First-principles data

La3ScGe3 (P-6m2) was studied in r2SCAN meta-GGA (remark: doubtful), where its density of states N(E) averaged over approximately E<sub>F</sub> ± 0.2 eV equals 0.183 states/eV per atom.
Within r2SCAN+D3(BJ), PtHfSe<sub>3</sub>Te (Pm) is found to have a density of states N(E) averaged over approximately E<sub>F</sub> ± 0.2 eV of 0.103 states/eV per atom.
Within r2SCAN meta-GGA, the (010) surface of IrMoO5 (Amm2) (9.8 Å film) is found to have a density of states N(E) averaged over approximately E<sub>F</sub> ± 0.2 eV of 0.297 states/eV per atom.
A (010) slab of PtTiSi<sub>2</sub> (about 13 Å thick (on the ordered crystal's own axes)) was studied in GGA-PBE, where its density of states N(E) averaged over approximately E<sub>F</sub> ± 0.2 eV equals 0.515 states/eV per atom.